Simulation summary

Calculations on PbSrZr2O6 in Pmm2 with GGA-PBE (remark: doubtful) yield a hole mass (harmonic mean over directions) of 1.815 m_e.

With SCAN, we obtain for SiGeO$_{4}$ in P1 (pressurized to 2 GPa) (remark: doubtful) a hole mass (harmonic mean over directions) of 3.230 m_e.